{"formula": "Cd3MgSSe3", "sg": "Pm", "xc": "HSE06", "average volume per atom [Å^3/atom]": 27.4}